Computed values

Formula	Symmetry	Theory	Remark	Formation energy [eV/atom]
LaBS<sub>3</sub>	P2<sub>1</sub>/m	LDA	doubtful: it includes the strain energy of another functional's geometry	-1.37